Q: What does DFT (PBEsol) give for orthorhombic NbCu3Al in Cmcm, orthorhombic (uniaxially strained by +1.5% along [001], zero transverse strain)?
A: The DOS within ~0.2 eV of EF is 0.468 states/eV per atom, the E(ε) − E(0) is 2.493 meV/atom and the uniaxial stress (tension positive) is 3.906 GPa.